DFT results

formula  symmetry  theory  result
NiCu3  P4/mmm  r²SCAN  shear modulus 62.1 GPa; Young's modulus 167 GPa; Poisson ratio 0.35; density 9.30 g/cm³; hydrostatic bulk modulus 180 GPa; universal anisotropy index 1.9
AgAu2Bi  P4/mmm  r²SCAN  reflectance (450 nm) 60 %; reflectance (550 nm) 63 %; reflectance (633 nm) 66 %; reflectance (650 nm) 66 %
RbLiZn₂O₃  P4₂/mnm  r²SCAN  r2SCAN gap without the coupling 2.53 eV
Co8Pd  I4/mmm  r²SCAN  reflectance (450 nm) 61 %; reflectance (550 nm) 64 %; reflectance (633 nm) 65 %; reflectance (650 nm) 65 %
NiCu₅Al₂  Pbam  r²SCAN  colour CIELAB (L*) 80; colour CIELAB (a*) 7; colour CIELAB (b*) 9; colour CIELAB (C*) 11
Ca₂Ag₃Sn₄  Fmmm  r²SCAN  plasma frequency 4.43 eV; rms Fermi velocity 6.91 ×10⁵ m/s; resistivity times mean free path 18.0 ×10⁻¹⁶ Ω m²; lowest plasma frequency 4.04 eV; highest plasma frequency 4.92 eV; resistivity times mean free path along best axis 14.6 ×10⁻¹⁶ Ω m²
cubic perovskite LaGaO₃  -  r²SCAN  elastic constant (C11) 343 GPa; elastic constant (C12) 129 GPa; elastic constant (C44) 122 GPa
BaAl₂As₂  P2₁/c  r2SCAN+rVV10  mean electron effective mass 0.54 m_e
ZrSnGe₂O₇  C2  r2SCAN shifted to the HSE06 gap  refractive index at long wavelengths 2.00; electronic permittivity 4.02; refractive index at 589 nm 2.06; birefringence at long wavelengths 0.070; birefringence at 589 nm 0.077; Abbe number 24
I₂O₅  P2₁/c  r²SCAN  bulk modulus 25 GPa
SnO  P2₁2₁2₁  r²SCAN  mean electron effective mass 0.39 m_e
Cs3ClF2  P-3m1  r2SCAN + spin-orbit coupling  valence spin splitting 0.00 meV; valence spin splitting coefficient α 0.00 eV Å; conduction spin splitting 0.00 meV; conduction spin splitting coefficient α 0.00 eV Å
Mg₃Pd₂AuIn₃  P-62m  r²SCAN  resistivity times mean free path along worst axis 18.5 ×10⁻¹⁶ Ω m²
Sc₅NiCu₄  P4/mmm  r²SCAN  unscreened plasma energy of free electrons 5.08 eV; least unscreened plasma energy over polarisations 4.34 eV; lowest plasmon 13.11 eV; plasmonic quality −ε1/ε2 at 633 nm 0.36; sunlight absorbed by an opaque piece 39 %; daylight through a 10 nm film 52 %
MgPd₂F₈  C2/m  r²SCAN  gap slope with pressure -1.3 meV/GPa; calculated gap slope with log volume 0.07 eV; calculated least direct gap slope with log volume -0.70 eV; log moment slope with log volume 0.31; hydrostatic bulk modulus 56.9 GPa
La₄Cu₃Ag  Pmm2  r²SCAN  shear modulus 10.3 GPa; Young's modulus 28.9 GPa; Poisson ratio 0.40; density 6.83 g/cm³; hydrostatic bulk modulus 48.7 GPa; universal anisotropy index 1.3
Ag₃(PO₄)₂  P-1  r²SCAN  mean Bader basin volume (Ag) 16.9 Å³; mean Bader basin volume (P) 2.9 Å³; mean Bader basin volume (O) 14.2 Å³
Ca2ScHfSb4  P2/m  r2SCAN+rVV10  interband ε2 (3 eV) 7.3; interband ε2 (5 eV) 7.8
Ti3TaW  C2/m  r²SCAN  reflectance (450 nm) 47 %; reflectance (550 nm) 50 %; reflectance (633 nm) 54 %; reflectance (650 nm) 55 %
Sr₅Al₅Sn  P-6m2  r²SCAN  shear modulus 24.3 GPa; Young's modulus 60.3 GPa; Poisson ratio 0.24; density 3.61 g/cm³; hydrostatic bulk modulus 38.6 GPa; universal anisotropy index 0.02
Pt₂CuZn₈  Immm  r²SCAN  mean Bader basin volume (Pt) 20.8 Å³; mean Bader basin volume (Cu) 13.2 Å³; mean Bader basin volume (Zn) 12.9 Å³
Rh2InSn  I4/mmm  r²SCAN  elastic constant (C11) 209 GPa; elastic constant (C12) 142 GPa; elastic constant (C13) 145 GPa; elastic constant (C33) 201 GPa; elastic constant (C44) 50.3 GPa; elastic constant (C66) 77.8 GPa
Th₂N₂S  P-3m1  r²SCAN  bulk modulus 129 GPa
Y₃SiSe₂  Immm  r²SCAN  elastic constant (C11) 138 GPa; elastic constant (C12) 23.0 GPa; elastic constant (C13) 62.2 GPa; elastic constant (C22) 197 GPa; elastic constant (C23) 24.9 GPa; elastic constant (C33) 133 GPa
TiMo₂GaC₂  P6₃/mmc  r²SCAN  field gradient Vzz (Ti) 1.05 ×10²¹ V/m²; field gradient's asymmetry (Ti) 0.00; quadrupole coupling size (Ti) 6.25 MHz; highest NQR line (Ti) 1.34 MHz; field gradient Vzz (Mo) 1.89 ×10²¹ V/m²; field gradient's asymmetry (Mo) 0.00
CaIn₂Se₄  Cmcm  r2SCAN+rVV10  quadrupole coupling size (In) 224 MHz; highest NQR line (In) 37.3 MHz
CuP₂Se₆  C2/c  r2SCAN+rVV10  formation energy -0.03 eV/atom
RhGaAl2  Cmcm  r²SCAN  shear modulus 56.5 GPa; Young's modulus 147 GPa; Poisson ratio 0.30; density 6.23 g/cm³; hydrostatic bulk modulus 114 GPa; universal anisotropy index 1.3
CsLiPuSe₃  Cmcm  r2SCAN+rVV10 shifted to the HSE06 gap  refractive index at long wavelengths 2.56; electronic permittivity 6.53; refractive index at 589 nm 2.41; birefringence at long wavelengths 0.505; birefringence at 589 nm 0.311; onset of direct absorption at 1 per μm 1.63 eV
Mg₆CrVO₈  P4/mmm  r2SCAN+U  states at the Fermi level 0.066 per eV per atom
MgMnAs₂O₇  P2₁/c  HSE06  calculated least direct gap 3.67 eV
C4H4BrN2NaO3  C2/c  r2SCAN+rVV10  mean Bader charge (Na) 0.89 e; mean Bader charge (C) 1.25 e; mean Bader charge (O) -1.25 e; mean Bader charge (N) -1.33 e; mean Bader charge (H) 0.32 e; mean Bader charge (Br) -0.77 e